[NbO(OH)(H2O)4]²⁺ complex in water, distorted octahedral structure, 2S + 1 = 1
functional: ωB97M-V/SMD//B3LYP-D4 with no outer waters
intrinsic atomic orbital charge on Nb: 1.89 e
intrinsic atomic orbital charge on the hydroxide ligand: -0.28 e
mean intrinsic atomic orbital charge per water ligand: 0.23 e
intrinsic atomic orbital charge on the oxo ligand: -0.55 e
intrinsic atomic orbital charge on the most positive H: 0.468 e